hexagonal Cd2MgS3 in P6_3mc, (10-10) biaxial strain, ε = -1% | HSE06@PBE | theoretical smallest valence-to-conduction band gap at the same k-point: 2.570 eV
trigonal Br2CaH12O6 in P321, +1% strain applied along the [0001] axis | DFT (PBEsol) | theoretical smallest valence-to-conduction band gap at the same k-point: 4.193 eV